Compound; Case; Method; Remark; a lattice parameter [angstrom]
Zn+Sn co-substituted rocksalt GaN (cation-site fractions: 16.7% Zn, 16.7% Sn); stress-free, one quasi-random Ga32Zn8Sn8N48 cell; r2SCAN+rVV10; not checked against measurements; 4.304